{"compound": "Pmc21 MgZnO2 doped with 2.6×10^21 cm^-3 Si on Mg sites (12.5% substitution)", "system": "ordered alloy, neutral dopants in a periodic supercell, undoped r2SCAN lattice parameters, without SOC", "method": "r2SCAN", "remark": "not checked against measurements", "change in VBM energy due to doping, with the host atom cores as reference [eV]": -0.187, "Bloch character retained by the valence band edge [%]": 80, "VBM weight on Si [%]": 0.2, "dopant-induced CB edge shift (host-core reference) [eV]": -0.360, "conduction-band-edge spectral weight after doping [%]": 94, "Si character of the CBM [%]": 2.2}
{"compound": "F-43m CdTe containing 4.5×10²⁰ cm⁻³ of Li_Cd defects (3.12% of Cd sites)", "system": "periodic dopant array, charge state q = 0, cell fixed to the undoped r2SCAN+rVV10 lattice, no SOC", "method": "HSE06 on r²SCAN geometries", "remark": "not checked against measurements", "change in VBM energy due to doping, with the host atom cores as reference [eV]": 0.043, "Bloch character retained by the valence band edge [%]": 99, "VBM weight on Li [%]": 0.2, "dopant-induced CB edge shift (host-core reference) [eV]": 0.090, "conduction-band-edge spectral weight after doping [%]": 98, "Li character of the CBM [%]": 0.3}
{"compound": "F-43m InP containing 3.1×10²⁰ cm⁻³ of Ca_In defects (1.56% of In sites)", "system": "periodic dopant array, charge state q = 0, cell fixed to the undoped r2SCAN+rVV10 lattice, no SOC", "method": "LAK on r²SCAN geometries", "remark": "not checked against measurements", "change in VBM energy due to doping, with the host atom cores as reference [eV]": 0.023, "Bloch character retained by the valence band edge [%]": 95, "VBM weight on Ca [%]": 1.2, "dopant-induced CB edge shift (host-core reference) [eV]": 0.039, "conduction-band-edge spectral weight after doping [%]": 97, "Ca character of the CBM [%]": 0.0}
{"compound": "Zn2SnO4 (P4122) doped to 1.5×10²¹ cm⁻³ with Ge on the Sn sublattice (12.5% of sites)", "system": "neutral dopants arranged periodically, fixed undoped r2SCAN cell, without spin-orbit interaction", "method": "r2SCAN", "remark": "not checked against measurements", "change in VBM energy due to doping, with the host atom cores as reference [eV]": 0.008, "Bloch character retained by the valence band edge [%]": 98, "VBM weight on Ge [%]": 0.1, "dopant-induced CB edge shift (host-core reference) [eV]": -0.018, "conduction-band-edge spectral weight after doping [%]": 100, "Ge character of the CBM [%]": 3.0}
{"compound": "bulk AlP (F-43m) in which Mg substitutes for 6.25% of the Al (N_Mg = 1.5×10²¹ cm⁻³)", "system": "neutral dopants arranged periodically, fixed undoped r2SCAN cell, without spin-orbit interaction", "method": "LAK on r²SCAN geometries", "remark": "not checked against measurements", "change in VBM energy due to doping, with the host atom cores as reference [eV]": 0.129, "Bloch character retained by the valence band edge [%]": 89, "VBM weight on Mg [%]": 1.3, "dopant-induced CB edge shift (host-core reference) [eV]": 0.091, "conduction-band-edge spectral weight after doping [%]": 99, "Mg character of the CBM [%]": 1.0}
{"compound": "InGaZnO4 (space group R3m) doped with 1.4×10²¹ cm⁻³ Mn on 11.1% of the Ga sites", "system": "host crystal with unmixed Ga and Zn layers at its undoped r2SCAN lattice constants, regularly spaced neutral dopants, without spin-orbit effects", "method": "HSE06 on r²SCAN geometries", "remark": "not checked against measurements", "change in VBM energy due to doping, with the host atom cores as reference [eV]": 0.019, "Bloch character retained by the valence band edge [%]": 84, "VBM weight on Mn [%]": 4.0, "Ev(minority spin) − Ev(majority spin) [eV]": -0.088, "dopant-induced CB edge shift (host-core reference) [eV]": 0.098, "conduction-band-edge spectral weight after doping [%]": 98}
{"compound": "Br-substituted 2H-MoTe2 (P63/mmc, 6.25% of the Te sublattice, 1.6×10²¹ dopants/cm³)", "system": "layered bulk, q = 0 dopants in a periodic supercell, cell fixed at the host r2SCAN+rVV10 lattice, dopant site m, spin-orbit coupling not included", "method": "HSE06 on r²SCAN+rVV10 geometries", "remark": "not checked against measurements; another form is close in energy, and other methods may prefer it", "change in VBM energy due to doping, with the host atom cores as reference [eV]": -0.096, "Bloch character retained by the valence band edge [%]": 92, "VBM weight on Br [%]": 0.5, "Ev(minority spin) − Ev(majority spin) [eV]": 0.054}
{"compound": "gallium-doped Si3Ge (P-4m2) containing 1.9×10²⁰ cm⁻³ of substitutional Ga_Si (0.521% of that sublattice)", "system": "long-range-ordered alloy, q = 0 dopant with periodic images, nearest neighbors 2 Si and 2 Ge, r2SCAN lattice of the undoped host, site point group mm2, no SOC", "method": "LAK on r²SCAN geometries", "remark": "not checked against measurements; another form is close in energy, and other methods may prefer it", "change in VBM energy due to doping, with the host atom cores as reference [eV]": 0.054, "Bloch character retained by the valence band edge [%]": 90, "VBM weight on Ga [%]": 2.3, "dopant-induced CB edge shift (host-core reference) [eV]": 0.015, "conduction-band-edge spectral weight after doping [%]": 99, "Ga character of the CBM [%]": 0.2}
{"compound": "AlAs (F-43m) with Sn on 1.56% of the Al sites (3.4×10²⁰ cm⁻³)", "system": "periodic array of neutral dopants, at the undoped r2SCAN lattice, no spin-orbit coupling", "method": "LAK on r²SCAN geometries", "remark": "not checked against measurements; its carriers are neither clearly free nor bound", "change in VBM energy due to doping, with the host atom cores as reference [eV]": -0.016, "Bloch character retained by the valence band edge [%]": 99, "VBM weight on Sn [%]": 0.5, "Ev(minority spin) − Ev(majority spin) [eV]": 0.001, "dopant-induced CB edge shift (host-core reference) [eV]": -0.025, "conduction-band-edge spectral weight after doping [%]": 99}
{"compound": "F-43m InSb containing 9.0×10²⁰ cm⁻³ of S_Sb defects (6.25% of Sb sites)", "system": "periodic dopant array, charge state q = 0, cell fixed to the undoped r2SCAN+rVV10 lattice, no SOC", "method": "HSE06 on r²SCAN geometries", "remark": "not checked against measurements", "change in VBM energy due to doping, with the host atom cores as reference [eV]": -0.137, "Bloch character retained by the valence band edge [%]": 91, "VBM weight on S [%]": 1.6, "dopant-induced CB edge shift (host-core reference) [eV]": -0.400, "conduction-band-edge spectral weight after doping [%]": 89, "S character of the CBM [%]": 3.1}
{"compound": "zinc-doped GaAlAs2 (P-4m2) containing 3.4×10²⁰ cm⁻³ of substitutional Zn_Ga (3.12% of that sublattice)", "system": "ordered alloy, neutral dopants in a periodic supercell, undoped r2SCAN lattice parameters, without SOC", "method": "TASK on r²SCAN geometries", "remark": "not checked against measurements", "change in VBM energy due to doping, with the host atom cores as reference [eV]": 0.065, "Bloch character retained by the valence band edge [%]": 95, "VBM weight on Zn [%]": 1.9, "dopant-induced CB edge shift (host-core reference) [eV]": 0.048, "conduction-band-edge spectral weight after doping [%]": 98, "Zn character of the CBM [%]": 0.3}
{"compound": "ZnO (P63mc) at a doping level of 2.6×10²¹ cm⁻³ (6.25% substitution of Zn by Hf)", "system": "periodic impurity array (q = 0), undoped r2SCAN latt. params., site sym. 3m, w/o SOC", "method": "TASK on r²SCAN geometries", "remark": "not checked against measurements; another form is close in energy, and other methods may prefer it", "change in VBM energy due to doping, with the host atom cores as reference [eV]": 0.043, "Bloch character retained by the valence band edge [%]": 62, "VBM weight on Hf [%]": 0.1, "dopant-induced CB edge shift (host-core reference) [eV]": -0.339, "conduction-band-edge spectral weight after doping [%]": 93, "Hf character of the CBM [%]": 2.6}